Computed values

compound, space group, system, functional, result
GdBO3, C2/c, at 600 K, r²SCAN, lattice thermal conductivity 3.7 W/(m K); isotopically pure lattice thermal conductivity 3.8 W/(m K); lattice thermal conductivity in 100 nm grains 2.7 W/(m K); lattice thermal diffusivity 1.2 mm²/s; isochoric heat capacity 3.16 MJ/(m³ K); heat capacity weighted anharmonic linewidth percent of frequency 3.8
BeAl2SiN4, I-42m, -, r²SCAN, largest longitudinal e 0.23 C/m²; largest longitudinal d 0.6 pC/N; largest shear d 1.0 pC/N; size of hydrostatic d 0.0 pC/N; largest longitudinal g 7.2 mV m/N; largest thickness coupling k2 0.1 %